Calculated properties

amorphous phase of InGaZnO4 (3 K/ps quench), O atom (neighbours Ga at 1.83 Å (which has 4 O), Ga at 1.84 Å (4 O), In at 2.33 Å (4 O); 3.62 Å from the defect) at an O vacancy (charge 0; the missing O was bonded to 1 In, 1 Ga and 1 Zn; nearest metals Zn at 1.5 Å, In at 1.6 Å, Ga at 2.6 Å, Ga at 3.3 Å and In at 3.7 Å), broadened by 1 eV, energy scale aligned to the experimental peak of ZnO by r2SCAN with a full core hole (remark: not checked against measurements; a learned potential made the glass) => O K-edge absorption cross section at the 1st of 3 peaks 1.12 Mb, O K-edge XANES peak height (absolute cross section, 2nd of 3 peaks) 0.72 Mb, σ_abs at the 3rd of 3 O K-edge peaks 0.54 Mb
4H-carborundum (space group P63mc), S-for-C substitution adjacent to the Si vacancy (SC–VSi), 4H polytype, charge +1, spin 3/2, on the hexagonal site of Si and the quasi-cubic site of C, about Cs symmetry, nucleus: C with 4 Si at 1.88 to 1.89 Å, 2.91 Å from the atom with the most spin, mean of 2 alike by hybrid DFT (HSE06) (remark: a state with opposed spins is lower; the ground state is unsure) => principal ¹³C hyperfine coupling constant of smallest magnitude 4.57 MHz, ¹³C hyperfine tensor eigenvalue with the second-largest absolute value 4.68 MHz, principal ¹³C hyperfine coupling constant of largest magnitude 9.97 MHz, part of the ¹³C hyperfine constant a_iso due to core-electron spin polarization -1.76 MHz
the gas-phase abstraction MoO2(acac)2 + CH3 → MoO2(CH3C(O)CHC(CH2)O)(acac) + CH4, acac: acetylacetonate by r2SCAN-D4//ωB97X-D3(BJ) (remark: the same calculation in ωB97M-V missed its lab check on transition metals' reaction enthalpies) => ΔHr(T = 298 K) -52.2 kJ/mol
aluminium nitride (AlN), Mn-for-Al substitution (MnAl), charge 0, spin 2, about C3v symmetry, nucleus: Al with 4 N at 1.89 to 1.90 Å, 3.06 Å from the atom with the most spin, mean of 3 alike by PBEsol on HSE06 geometries => ²⁷Al nuclear quadrupole coupling constant (NQCC) 1.92 MHz, site spin magnetisation (Voronoi-cell integration) 0.005 electrons
the aqueous cleavage of the Si-Si bond of SiF3-SiH2SiH3 (a cluster model of silicon) by water, 3 further explicit waters, in pure water, associative path by DLPNO-CCSD(T)/CBS//B3LYP-D4 plus ωB97M-V/SMD solvation (remark: this method missed its lab check; the change with temperature is unreliable) => decadic logarithm of the Eyring–Polanyi rate per bond in s⁻¹ at 80 °C in neat water -3.4, decadic logarithm of the Eyring–Polanyi rate per bond in s⁻¹ at 160 °C in neat water -1.9
free-standing (110) slab of tetragonal (P42/nmc) Hf0.5Zr0.5O2 with 6 cation layers, 2 HCl adsorbed on each side of the slab per 26 Å² cell, Hf and Zr on alternating planes, indexed to a 3.6 × 3.6 × 5.2 Å bulk cell by HSE06 on r2SCAN+rVV10 geometries (remark: not checked against measurements; the bare film is only metastable; it may have no barrier to the lower form; only metastable) => adsorption energy per HCl relative to the bare film (negative if favorable) -1.413 eV
theta-aluminium oxide, Hf-for-Al substitution adjacent to the O vacancy (HfAl–VO), charge 0, spin 1/2, on the Al site with 6 O at a mean 1.93 Å and the O site with 3 Al at a mean 1.79 Å, about Cs symmetry, nucleus: O with 3 Al at 1.74 to 1.87 Å, 3.34 Å from the atom with the most spin, mean of 2 alike by hybrid DFT (HSE06) => PAW-sphere p spin population of the atom 0.018 electrons
the reaction Co(CH2CHCH2)(CO)3* → Co(CO)3* + CH2CHCH2* on Co/Si-terminated CoSi(100) precovered with 2.6 CH2CHCH2 per nm², 1.56 nm² cell by harmonic transition-state theory on optB88-vdW//rev-vdW-DF2 (remark: the same calculation in rev-vdW-DF2 missed its lab check on clean surfaces' barriers; may be too fast, as any rise to the separated fragments isn't counted) => log₁₀ of the forward rate constant kf (s⁻¹) at 200 °C 2.3, log₁₀ of the forward rate constant kf (s⁻¹) at 300 °C 4.3, log₁₀ of the forward rate constant kf (s⁻¹) at 400 °C 5.8
Langmuir–Hinshelwood step cyclo[C(O)CCH2CHCCCH2CH2](a) + O(a) → cyclo[C(O)CCHCHCCCH2CH2](a) + OH(a) over Ir(100) by r2SCAN+rVV10//rev-vdW-DF2 (remark: not checked against measurements) => reaction energy relative to isolated adsorbed species, without coadsorbate interactions -0.23 eV
amorphous GaZnO_x (Ga/Zn = 1/1), O atom (bonded to 1 Ga and 3 Zn; 3.36 Å from the defect) at an O vacancy holding two H (charge +2; as one H on metal and a hydroxyl; the missing O was bonded to 1 Ga and 2 Zn; nearest metals Ga at 1.7 Å, Zn at 2.1 Å, Zn at 2.1 Å, Zn at 2.9 Å and Zn at 3.8 Å) by DFT (r2SCAN) (remark: such values missed their lab check; a learned potential made the glass) => NQCC C_Q for ¹⁷O 3.22 MHz, asymmetry parameter of the nuclear quadrupole interaction 0.21
SiH3SiHSiH3 on Ni-terminated δ-Ni2Si(100) (b < a < c setting) with 2.9 PF3 nm⁻² preadsorbed, in-plane cell area 1.05 nm² by optB88-vdW//rev-vdW-DF2 (remark: the same calculation in rev-vdW-DF2 missed its lab check on clean surfaces; the layer rearranges into a higher form than its reference, and a lower one may exist; an adsorbate has partly split) => E_f (vs. SiH4(g), H2(g)) -2.57 eV
BH2 on Ru(0001) with 6.9 preadsorbed Cl atoms per nm², in-plane cell area 1.02 nm² by RPBE//rev-vdW-DF2 (remark: the same calculation in rev-vdW-DF2 missed its lab check on clean surfaces) => E_f (vs. BH3(g), H2(g)) -0.93 eV, ΔE_ads relative to the clean surface (positive = weaker adsorption) 0.84 eV